First-principles data

crystal  space group  case  method  remark  result
Co4Cu  I4/m, no. 87  -  r2SCAN+rVV10  doubtful: it includes the strain energy of another functional's geometry  E_f 0.07 eV/atom
Ag4CuAl3  P2/m, no. 10  -  r2SCAN meta-GGA  -  shortest interatomic distance 2.690 Å
Ba2PtAs2  C2/m  (010) surface, 4.3 Å film  HSE06 hybrid DFT  -  computed bandgap energy 0.79 eV
Ca2RuSi2  C2/m, no. 12  -  r2SCAN meta-GGA  -  DOS near EF (about ±0.2 eV) 0.483 states/eV per atom
Zn5SeTe4  Cm, no. 8  -  PET-MAD-S 1.6 (machine-learned potential)  without LO-TO splitting  ω_max(Γ) 205 cm^-1
Ta2CrFe  Fm-3m  Cu substituting for Fe, 1 in 8  PET-OMat-S (machine-learned potential)  -  ΔE_sub 1.06 eV
SnGe14Si  P3m1  neutral Si-on-Sn antisite, 64-atom cell, from the pure elements  TM  doubtful: it includes the strain energy of another functional's geometry  ΔEf -0.09 eV
Cd4SeSTe2  I-4, no. 82  -  r2SCAN meta-GGA  -  compression modulus 48 GPa
CuAgGa4As2Te4  C222  -  optPBE-vdW  -  E_f -0.26 eV/atom
Al2B5N7  R3m  Zn substituting for B (site 2 of 5), 20% Zn  HSE06 hybrid DFT  doubtful: the moment doesn't fit the electron count, so bands are partly filled on this k-mesh  computed largest gap near EF 1.984 eV; computed energy gap between occupied and unoccupied states 0.000 eV; net spin magnetic moment per cell 0.611 μB; maximum site-projected spin moment 0.424 μB
AgBi3S5  C2/m  Sb substituting for Bi (site 1 of 3), 1 in 18  r2SCAN meta-GGA  -  ΔE_sub 0.41 eV
NbNi2Al5  C2/m, no. 12  cobalt on the nickel site, 1/8 substitution  PET-OMat-S (machine-learned potential)  -  ΔE_sub 0.17 eV
BaRhO6I  P312, no. 149  (11-20) surface, 5.2 Å thin film  HSE06 hybrid DFT  -  EA 4.11 eV
Ca6Ge2O  P21/c, no. 14  fluorine on the oxygen site, 1/4 substitution  r2SCAN+D3(BJ)  -  ΔE_sub 1.24 eV
Ni5GeAs2  -  (001) surface slab, thickness: approx. 11 Å, indexing: ordered cell, substitution: P for outermost As  HSE06 hybrid DFT  -  DOS near EF (about ±0.2 eV) 0.341 states/eV per atom
In3Ga3Al2N8  Pm, no. 6  neutral nitrogen-site vacancy (site 2 of 8), 32-atom supercell  r2SCAN meta-GGA  -  mean outward relaxation of the nearest neighbours around the defect -0.001 Å; maximum host-atom displacement 0.367 Å